[rev-vdW-DF2] (CH3)3CNH2 adsorbed on Ru(0001) precovered with 9.8 O per nm², 1.02 nm² cell: net Bader charge of the adsorbate = 0.26 e, Δφ on adsorption = -1.16 eV, highest harmonic vibrational frequency of the adsorbate = 3337 cm⁻¹
[rev-vdW-DF2] H2 on the (211) surface of rhodium precovered with 2.8 CH2CHCH2 species per nm², slab area 1.07 × 10⁻¹⁴ cm² per cell (remark: an adsorbed state may be short-lived; it may split as it lands): net Bader charge of the adsorbate = -0.01 e, Δφ on adsorption = -0.05 eV, highest harmonic vibrational frequency of the adsorbate = 2244 cm⁻¹
[rev-vdW-DF2] NO adsorbed on the Mo(110) surface with 2.3 preadsorbed Cp ligands per nm², slab area 1.75 × 10⁻¹⁴ cm² per cell: net Bader charge of the adsorbate = -1.44 e, Δφ on adsorption = 0.20 eV, highest harmonic vibrational frequency of the adsorbate = 726 cm⁻¹
[rev-vdW-DF2] AlH(CH3) adsorbed on Al/Ni-terminated NiAl(110) precovered with 2.4 (Cp) per nm², 1.64 nm² cell (remark: the search may have missed a lower arrangement of the layer): net Bader charge of the adsorbate = 0.49 e, Δφ on adsorption = 0.02 eV, highest harmonic vibrational frequency of the adsorbate = 3004 cm⁻¹
[rev-vdW-DF2] IrF6 on H/Ir(211) at an H precoverage of 5.5 atoms/nm², slab area 1.09 × 10⁻¹⁴ cm² per cell: net Bader charge of the adsorbate = -1.09 e, Δφ on adsorption = 1.44 eV, highest harmonic vibrational frequency of the adsorbate = 639 cm⁻¹
[rev-vdW-DF2] SiH2I adsorbed on Ni/Si-terminated NiSi(111) precovered with 1.9 dmap per nm², 1.54 nm² cell, dmap: 1-dimethylamino-2-propoxide (remark: the layer has a lower arrangement that the search missed): net Bader charge of the adsorbate = -0.30 e, Δφ on adsorption = 0.84 eV, highest harmonic vibrational frequency of the adsorbate = 2123 cm⁻¹